According to r2SCAN, Ca1 Na2 O4 Zr1 (space group P2/m, monoclinic) has an electron effective mass of 1.30 m_e.
According to r2SCAN, O12 Sb2 Zn7 (space group C2/c, monoclinic) has an electron effective mass of 0.27 m_e.
At the r2SCAN+U level, Mg1 O12 Si4 Ti2 (space group P1, triclinic) shows an electron effective mass of 29.00 m_e.
At the r2SCAN level, Al2 Ba3 O16 P4 (space group P-1, triclinic) shows an electron effective mass of 0.54 m_e.
At the r2SCAN+U level, Ca1 Cr2 La1 O6 (space group Pmn2₁, orthorhombic) shows an electron effective mass of 1.90 m_e.
At the r2SCAN level, Cd1 I1 O4 Re1 (space group C2/m, monoclinic) shows an electron effective mass of 5.30 m_e.
According to r2SCAN, C1 I1 La2 N3 (space group Cmmm, orthorhombic) has an electron effective mass of 0.90 m_e.
At the r2SCAN+U+rVV10 level, Cl4 Na1 Ni1 (space group P-1, triclinic) shows an electron effective mass of 2.00 m_e.
According to r2SCAN+rVV10, Sn₂O(C₄O₄)·H₂O (space group C2/m, monoclinic) has an electron effective mass of 3.90 m_e.
At the r2SCAN+rVV10 level, S3 Se1 Sn2 (space group Cm, monoclinic) shows an electron effective mass of 0.49 m_e.
According to r2SCAN+rVV10, Cl5 Fr2 Nb1 O1 (space group I4mm, tetragonal) has an electron effective mass of 2.10 m_e.
At the r2SCAN+rVV10 level, Cl6 Ga1 Li1 Rb2 (space group P-3m1, trigonal) shows an electron effective mass of 0.77 m_e.